Task: estimate the transition-state theory on r2SCAN+rVV10 result for the reaction O-H* + Ru(EtCp)(NC4H4) → O-Ru(NC4H4)* + EtCpH (Ru(EtCp)(NC4H4) = (ethylcyclopentadienyl)(pyrrolyl)ruthenium) on amorphous SiO2 with a methylated surface, used as a model of SiOCH, having 2.8 Si-CH3 and 1.4 OH per square nanometer (1.45 nm² supercell, gas pressure 10 Pa) (remark: this method missed its lab check on sticking probabilities; a lower path may exist; one patch of a glass that a learned potential made; the product can fall back, so it assumes a further step that takes 1 s; the slab may have a lower form; with estimated vibrations).
Answer: log10 of the site-normalised net rate (s⁻¹) at 150 °C, parallel reactions not considered -19.6, log10 of the site-normalised net rate (s⁻¹) at 250 °C, parallel reactions not considered -18.7, log10 of the site-normalised net rate (s⁻¹) at 350 °C, parallel reactions not considered -16.1 and log10 of the site-normalised net rate (s⁻¹) at 450 °C, parallel reactions not considered -13.6